First-principles data

## polar orthorhombic (Pca21) Hf0.5Zr0.5O2 with Er on 6.25% of the cation sites and compensating vacancies on 1.56% of the O sites, (001) film, -2% biaxial strain, one Hf15Zr15Er2O63 SQS, lowest-barrier unconstrained switching path found, 32 f.u.
r2SCAN+rVV10 results
remark: not checked against measurements; the path passes a structure below both polar states
polarisation switching barrier: 29.2 meV per formula unit